DFT results

| Compound | Case | Method | Remark | Segregation energy from a substitutional site in bulk NiAl (negative if bound) (most stable site) [eV] |
|---|---|---|---|---|
| tin atom replacing nickel at the Σ3 [11̄0](112) symmetric tilt grain boundary in NiAl of CsCl type | 0.80 nm² per solute atom | r²SCAN | not checked against measurements | -0.76 |